DFT results

r2SCAN gives oxygen interstitial at the coincident-site interface joining RuAl(110) to the Si-terminated 3C-SiC(111) face (one solute atom per 1.64 nm², with SiC strained 0.8% and -1.3% to fit a 13:20 surface-cell match at 16.1° rotation) (remark: this method missed its lab check; an idealized interface, with no sites tried inside the SiC; includes a transfer of charge that parted faces wouldn't have) a ΔW<sub>sep</sub> per solute atom (Rice-Wang), solute on the SiC fracture surface, negative for embrittlement of -0.38 eV and a change in interfacial work of separation ΔW<sub>sep</sub> per area, solute on the SiC side after fracture of -0.04 J m-2.
rev-vdW-DF2 predicts that breakdown of B2 already adsorbed on mixed aluminum/iridium-terminated IrAl(110) into 2 adsorbed boron atoms (remark: this method missed its lab check) has a forward activation barrier from the adsorbed reactant of 1.16 eV.
transition-state theory on RPBE//r²SCAN+rVV10 predicts that the etch step (*O)3Si(OH) + H2O(g) → (*O)2Si(OH)2 + *OH (H2O breaking the Si-O back bond, with a neighbouring group of the surface as the proton's relay) on α-cristobalite SiO2(101) with 4.9 single silanols per nm² (1.63 nm² cell) (remark: r2SCAN+rVV10 missed its lab check on barriers; a higher saddle may lie on the way; a lower path may exist) has a log₁₀[r(1 Torr, 25 °C)/s⁻¹] for reaction from the gas phase (r per free site) of -37.0, a log₁₀[r(1 Torr, 250 °C)/s⁻¹] for reaction from the gas phase (r per free site) of -20.7, a log₁₀[r(1 Torr, 600 °C)/s⁻¹] for reaction from the gas phase (r per free site) of -11.9, a log10 k (k in s⁻¹, reaction from the adsorbed state, 25 °C) of -31.7, a log10 k (k in s⁻¹, reaction from the adsorbed state, 250 °C) of -13.1 and a log10 k (k in s⁻¹, reaction from the adsorbed state, 600 °C) of -3.2.
r²SCAN-D4//PBE0-D3(BJ) gives the gas-phase reaction HfF2 → HfF + F (remark: not checked against measurements; spin-orbit coupling is treated only roughly; the program warned about an electronic state) a bond dissociation enthalpy at 298 K of 665.7 kJ mol⁻¹.